PET-OMat-S+D3(BJ) (machine-learned potential) predicts that Zn$_{5}$Se$_{3}$Te$_{2}$ (R3m) has a shear modulus (Hill average) of 24.33 GPa, a Young's modulus (Hill average) of 63.64 GPa, an elastic constant C11 of 94.18 GPa, an elastic constant C12 of 38.69 GPa, an elastic constant C13 of 32.22 GPa and an elastic constant C33 of 102.3 GPa.
PBEsol gives CuCdHgAlSe4 (I-4) a shear modulus (Hill average) of 20.57 GPa, a Young's modulus (Hill average) of 55.50 GPa, an elastic constant C11 of 78.76 GPa, an elastic constant C12 of 52.95 GPa, an elastic constant C13 of 53.12 GPa and an elastic constant C33 of 75.66 GPa.
PET-MAD-S 1.6 (machine-learned potential) gives Mo$_{3}$W$_{2}$N$_{5}$ (P-6m2) a shear modulus (Hill average) of 112.2 GPa, a Young's modulus (Hill average) of 299.5 GPa, an elastic constant C11 of 475.8 GPa, an elastic constant C12 of 192.2 GPa, an elastic constant C13 of 207.1 GPa and an elastic constant C33 of 571.7 GPa.
r²SCAN predicts that KFr$_{2}$I$_{3}$ (P-3m1) has a shear modulus (Hill average) of 4.59 GPa, a Young's modulus (Hill average) of 11.96 GPa, an elastic constant C11 of 15.27 GPa, an elastic constant C12 of 5.65 GPa, an elastic constant C13 of 8.84 GPa and an elastic constant C33 of 14.50 GPa.
PBEsol gives Cd3O2S (Cc) a shear modulus (Hill average) of 15.77 GPa, a Young's modulus (Hill average) of 44.61 GPa, a Poisson's ratio (Hill average) of 0.414, a longitudinal speed of sound in a polycrystal of 4.238 km/s, a transverse speed of sound in a polycrystal of 1.620 km/s and an elastic Debye temperature of 206.9 K.
PET-OMat-S (machine-learned potential) predicts that In$_{4}$Au$_{3}$Sb$_{2}$ (Immm) has a shear modulus (Hill average) of 5.37 GPa, a Young's modulus (Hill average) of 15.60 GPa, a Poisson's ratio (Hill average) of 0.452, a longitudinal speed of sound in a polycrystal of 2.585 km/s, a transverse speed of sound in a polycrystal of 0.762 km/s and an elastic Debye temperature of 87.50 K.
PET-MAD-S 1.6 (machine-learned potential) predicts that Ag$_{5}$Zr (P4/mmm) has a shear modulus (Hill average) of 30.10 GPa, a Young's modulus (Hill average) of 81.27 GPa, an elastic constant C11 of 112.4 GPa, an elastic constant C12 of 73.65 GPa, an elastic constant C13 of 81.17 GPa and an elastic constant C33 of 116.0 GPa.
MACE-MPA-0+D3(BJ) (machine-learned potential) gives PbBiLaSnO$_{6}$ (R3) a shear modulus (Hill average) of 25.15 GPa, a Young's modulus (Hill average) of 68.40 GPa, an elastic constant C11 of 141.2 GPa, an elastic constant C12 of 85.99 GPa, an elastic constant C13 of 71.51 GPa and an elastic constant C33 of 72.70 GPa.
PET-OMat-S (machine-learned potential) gives PtPd$_{2}$CoSe$_{6}$ (R-3) a shear modulus (Hill average) of 23.17 GPa, a Young's modulus (Hill average) of 60.26 GPa, an elastic constant C11 of 102.1 GPa, an elastic constant C12 of 49.37 GPa, an elastic constant C13 of 31.61 GPa and an elastic constant C33 of 54.70 GPa.
PET-OMat-S (machine-learned potential) predicts that Fe5NiIr5Ga (P1) (remark: not the ground state) has a shear modulus (Hill average) of 131.4 GPa, a Young's modulus (Hill average) of 315.4 GPa, a highest zone-centre vibration of the computed cell of 282.1 cm⁻¹, an energy of mixing from Fe5Ni6Ga and Fe5Ir6Ga in the C2/m structure of 14.59 meV/atom, a Poisson's ratio (Hill average) of 0.200 and a longitudinal speed of sound in a polycrystal of 4.813 km/s.
PET-OMat-S (machine-learned potential) gives Ta2Nb2As7P (P1) a shear modulus (Hill average) of 78.19 GPa, a Young's modulus (Hill average) of 192.4 GPa, a highest zone-centre vibration of the computed cell of 304.3 cm⁻¹, an energy of mixing from TaNbAs4 and TaNbP4 in the Cm structure of 10.17 meV/atom, a Poisson's ratio (Hill average) of 0.230 and a longitudinal speed of sound in a polycrystal of 5.148 km/s.
SevenNet-0 (machine-learned potential) predicts that CoMnNbHf (F-43m) has a shear modulus (Hill average) of 21.10 GPa, a Young's modulus (Hill average) of 61.06 GPa, an elastic constant C11 of 251.9 GPa, an elastic constant C12 of 160.8 GPa, an elastic constant C44 of 11.88 GPa and a Poisson's ratio (Hill average) of 0.447.
PET-OMat-S (machine-learned potential) predicts that CoFe$_{3}$Mn (Cmmm) has a shear modulus (Hill average) of 84.92 GPa, a Young's modulus (Hill average) of 217.5 GPa, a Poisson's ratio (Hill average) of 0.281, a longitudinal speed of sound in a polycrystal of 5.818 km/s, a transverse speed of sound in a polycrystal of 3.214 km/s and an elastic Debye temperature of 474.1 K.
MACE-MPA-0 (machine-learned potential) predicts that TaNb (R-3m) has a shear modulus (Hill average) of 61.14 GPa, a Young's modulus (Hill average) of 167.0 GPa, a highest zone-centre vibration of the computed cell of 238.6 cm⁻¹, an energy of mixing from Nb and Ta in the Fd-3m structure of -20.91 meV/atom, a Poisson's ratio (Hill average) of 0.366 and a longitudinal speed of sound in a polycrystal of 4.873 km/s.
PET-OMat-S (machine-learned potential) gives BiFe$_{2}$Sb$_{3}$F$_{16}$ (Cm) a shear modulus (Hill average) of 15.98 GPa, a Young's modulus (Hill average) of 41.17 GPa, a highest zone-centre vibration of the computed cell of 517.3 cm⁻¹, an energy of mixing from FeBi2F8 and FeSb2F8 in the C2/m structure of 6.930 meV/atom, a Poisson's ratio (Hill average) of 0.288 and a longitudinal speed of sound in a polycrystal of 3.351 km/s.
PET-MAD-S 1.6 (machine-learned potential) predicts that Al$_{4}$Pt$_{2}$Ru (R-3m) has a shear modulus (Hill average) of 80.38 GPa, a Young's modulus (Hill average) of 205.6 GPa, an elastic constant C11 of 271.9 GPa, an elastic constant C12 of 102.8 GPa, an elastic constant C13 of 95.94 GPa and an elastic constant C33 of 260.7 GPa.
SevenNet-l3i5 (machine-learned potential) predicts that Ni$_{2}$La$_{3}$Ge$_{2}$ (Immm) has a shear modulus (Hill average) of 18.77 GPa, a Young's modulus (Hill average) of 50.86 GPa, a Poisson's ratio (Hill average) of 0.355, a longitudinal speed of sound in a polycrystal of 3.513 km/s, a transverse speed of sound in a polycrystal of 1.667 km/s and an elastic Debye temperature of 193.9 K.
SevenNet-l3i5 (machine-learned potential) predicts that Zn$_{5}$Au$_{2}$Ca (Immm) has a shear modulus (Hill average) of 14.93 GPa, a Young's modulus (Hill average) of 41.84 GPa, a Poisson's ratio (Hill average) of 0.401, a longitudinal speed of sound in a polycrystal of 3.285 km/s, a transverse speed of sound in a polycrystal of 1.336 km/s and an elastic Debye temperature of 169.1 K.
MACE-MPA-0 (machine-learned potential) predicts that NiMn$_{3}$Se$_{6}$ (R-3) has a shear modulus (Hill average) of 20.33 GPa, a Young's modulus (Hill average) of 52.82 GPa, an elastic constant C11 of 81.94 GPa, an elastic constant C12 of 27.88 GPa, an elastic constant C13 of 29.77 GPa and an elastic constant C33 of 59.48 GPa.
PET-OMat-S (machine-learned potential) predicts that AlZn$_{2}$AgS$_{4}$ (I-42m) has a shear modulus (Hill average) of 26.80 GPa, a Young's modulus (Hill average) of 70.95 GPa, an elastic constant C11 of 90.08 GPa, an elastic constant C12 of 56.85 GPa, an elastic constant C13 of 55.47 GPa and an elastic constant C33 of 87.33 GPa.
optPBE-vdW gives Sn$_{4}$TiSe$_{10}$ (P-3m1) a shear modulus (Hill average) of 15.94 GPa, a Young's modulus (Hill average) of 39.93 GPa, an elastic constant C11 of 93.98 GPa, an elastic constant C12 of 23.90 GPa and an elastic constant C13 of 10.59 GPa.
PET-OMat-S (machine-learned potential) gives CoPtAl2 (P21) a shear modulus (Hill average) of 71.14 GPa, a Young's modulus (Hill average) of 186.7 GPa, a highest zone-centre vibration of the computed cell of 380.3 cm⁻¹, an energy of mixing from PtAl and CoAl in the P213 structure of 5.715 meV/atom, a Poisson's ratio (Hill average) of 0.312 and a longitudinal speed of sound in a polycrystal of 5.254 km/s.
MACE-MPA-0 (machine-learned potential) predicts that PdRh$_{2}$Ru (P4/mmm) has a shear modulus (Hill average) of 128.7 GPa, a Young's modulus (Hill average) of 329.1 GPa, an elastic constant C11 of 469.1 GPa, an elastic constant C12 of 102.1 GPa, an elastic constant C13 of 184.3 GPa and an elastic constant C33 of 351.9 GPa.
PET-OMat-S (machine-learned potential) predicts that Ti$_{5}$Zr$_{2}$HfN$_{8}$ (R3m) has a shear modulus (Hill average) of 143.6 GPa, a Young's modulus (Hill average) of 362.3 GPa, an elastic constant C11 of 428.8 GPa, an elastic constant C12 of 147.4 GPa, an elastic constant C13 of 176.3 GPa and an elastic constant C33 of 419.9 GPa.
MACE-MPA-0+D3(BJ) (machine-learned potential) gives AlIrBaO$_{6}$ (P312) a shear modulus (Hill average) of 36.02 GPa, a Young's modulus (Hill average) of 95.54 GPa, an elastic constant C11 of 165.9 GPa, an elastic constant C12 of 82.08 GPa, an elastic constant C13 of 59.88 GPa and an elastic constant C33 of 113.0 GPa.
HSE06 predicts that Al$_{3}$Co$_{3}$Nb$_{2}$TaLi$_{3}$ (Imm2) has a shear modulus (Hill average) of 110.0 GPa, a Young's modulus (Hill average) of 270.0 GPa, an energy of mixing from LiTaCoAl and LiNbCoAl in the F-43m structure of -0.288 meV/atom, a Poisson's ratio (Hill average) of 0.227, a longitudinal speed of sound in a polycrystal of 6.664 km/s and a transverse speed of sound in a polycrystal of 3.960 km/s.
PET-MAD-S 1.6 (machine-learned potential) gives KTaN2 (I-42d) a shear modulus (Hill average) of 21.74 GPa, a Young's modulus (Hill average) of 57.41 GPa, an elastic constant C11 of 105.7 GPa, an elastic constant C12 of 26.22 GPa, an elastic constant C13 of 38.53 GPa and an elastic constant C33 of 67.35 GPa.
PET-OMAD-S (machine-learned potential) gives monoclinic Na2YScSe4 (No. 10) a shear modulus (Hill average) of 26.72 GPa, a Young's modulus (Hill average) of 66.22 GPa and a Poisson's ratio (Hill average) of 0.239.
MACE-MPA-0 (machine-learned potential) predicts that AuAsO4 (I-4) has a shear modulus (Hill average) of 28.16 GPa, a Young's modulus (Hill average) of 67.18 GPa, an elastic constant C11 of 132.7 GPa, an elastic constant C12 of -31.15 GPa, an elastic constant C13 of 23.94 GPa and an elastic constant C33 of 42.56 GPa.
PET-OMAD-S (machine-learned potential) gives Zr6In2N (Fm-3m) a shear modulus (Hill average) of 41.85 GPa, a Young's modulus (Hill average) of 111.9 GPa, an elastic constant C11 of 153.0 GPa, an elastic constant C12 of 94.78 GPa, an elastic constant C44 of 53.40 GPa and a Poisson's ratio (Hill average) of 0.337.
PET-OMat-S (machine-learned potential) predicts that Ni$_{4}$PtMn (P2/m) has a shear modulus (Hill average) of 88.27 GPa, a Young's modulus (Hill average) of 224.5 GPa, a Poisson's ratio (Hill average) of 0.272, a longitudinal speed of sound in a polycrystal of 5.025 km/s, a transverse speed of sound in a polycrystal of 2.814 km/s and an elastic Debye temperature of 406.9 K.
PET-OMat-S (machine-learned potential) predicts that Cu2AlGaBr8 (C2) has a shear modulus (Hill average) of 5.18 GPa, a Young's modulus (Hill average) of 12.12 GPa, a highest zone-centre vibration of the computed cell of 378.6 cm⁻¹, an energy of mixing from CuGaBr4 and CuAlBr4 in the I-4 structure of 0.033 meV/atom, a Poisson's ratio (Hill average) of 0.170 and a longitudinal speed of sound in a polycrystal of 1.881 km/s.